DFT results

## cubic NiP$_{2}$ in Pa$\bar{3}$, (001) surface, 8.1-Å-thick slab
MACE-MPA-0 (machine-learned potential) results
surface energy per unit area: 0.9 J/m^2

## rutile (TiO$_{2}$), (001) surface, 5.9-Å-thick slab
SevenNet-0 (machine-learned potential) results
surface energy per unit area: 0.8 J/m^2
experimental value: TiO2 (rutile, P42/mnm): mean surface energy 2.2 J/m² (calorimetry)

## L10 AgAu in P4/mmm, (101) surface, 9.6 Å film
RPBE results
surface energy per unit area: 0.8 J/m^2

## MnPdTe$_{2}$ in P$\bar{3}$m1, (10$\bar{1}$0) surface, 7.1-Å-thick slab
GGA-PBEsol results
surface energy per unit area: 0.5 J/m^2

## ordered W$_{0.25}$Mo$_{0.75}$ in Cmmm, (010) surface, 6.7-Å-thick slab
WC results
remark: doubtful: it includes the strain energy of another functional's geometry
surface energy per unit area: 3.4 J/m^2

## SrNi$_{2}$Ge$_{2}$ in I4/mmm, (101) surface, 11.5-Å-thick slab
GGA-PBE results
surface energy per unit area: 1.1 J/m^2

## CsCl-type CsI, (110) surface, 13.2-Å-thick slab
PET-OMAD-S (machine-learned potential) results
surface energy per unit area: 0.1 J/m^2

## CaCO in I4mm, (100) surface, 9.0 Å film
MACE-MPA-0 (machine-learned potential) results
surface energy per unit area: 0.9 J/m^2

## InGa$_{2}$P$_{2}$As in Imm2, (100) surface, 8.1-Å-thick slab
BLYP results
remark: doubtful: it includes the strain energy of another functional's geometry
surface energy per unit area: 0.5 J/m^2

## InGaAlP3 in Imm2, (010) surface, 4.0 Å film
r2SCAN meta-GGA results
surface energy per unit area: 0.7 J/m^2

## TiSiC$_{2}$ in P3m1, (11$\bar{2}$0) surface, 6.5-Å-thick slab
PET-OMat-S (machine-learned potential) results
surface energy per unit area: 1.8 J/m^2

## VCoCu in Imm2, (010) surface, 7.0 Å film
GGA-PBEsol results
surface energy per unit area: 3.1 J/m^2

## VMoN$_{2}$ in P$\bar{6}$m2, (11$\bar{2}$0) surface, 5.7-Å-thick slab
PET-OMAD-S (machine-learned potential) results
surface energy per unit area: 2.2 J/m^2

## Co3Au in Pm-3m, (111) surface, 4.2 Å film
GGA-PBEsol results
surface energy per unit area: 1.8 J/m^2

## Au in Im-3m, (111) surface, 17.8 Å film
WC results
remark: doubtful: it includes the strain energy of another functional's geometry
surface energy per unit area: 1.2 J/m^2
experimental value: Au (Fm-3m): mean surface energy 1.39 J/m² (at the melting point)

## ZrNbCN in R3m, (11-20) surface, 6.4 Å film
GGA-PBEsol results
surface energy per unit area: 3.0 J/m^2

## GaSb, (110) surface, 4.4-Å-thick slab
PET-OMat-S+D3(BJ) (machine-learned potential) results
surface energy per unit area: 0.6 J/m^2

## In$_{2}$Al$_{2}$N$_{3}$P in Cm, (010) surface, 5.3-Å-thick slab
r2SCAN meta-GGA results
surface energy per unit area: 1.2 J/m^2

## TiPdGe in P$\bar{6}$2m, (10$\bar{1}$0) surface, 15.1-Å-thick slab
optB88-vdW results
remark: doubtful: it includes the strain energy of another functional's geometry
surface energy per unit area: 1.8 J/m^2

## CaCd$_{2}$As$_{2}$ in P$\bar{3}$m1, (11$\bar{2}$0) surface, 6.7-Å-thick slab
BLYP results
remark: doubtful: it includes the strain energy of another functional's geometry
surface energy per unit area: 0.5 J/m^2

## InGaAsSb in R3m, (11$\bar{2}$0) surface, 8.5-Å-thick slab
DFT-LDA results
surface energy per unit area: 0.5 J/m^2

## Cd in I4/mmm, (001) surface, 13.0 Å film
r2SCAN meta-GGA results
surface energy per unit area: 0.9 J/m^2
experimental value: Cd (phase not stated): mean surface energy 0.675 J/m² (563 to 573 K)

## SbVSe$_{4}$ in Imma, (110) surface, 7.7-Å-thick slab
GGA-PBEsol results
surface energy per unit area: 0.2 J/m^2

## α-MoSi$_{2}$ in I4/mmm, (110) surface, 6.8-Å-thick slab
GGA-PBE results
surface energy per unit area: 2.1 J/m^2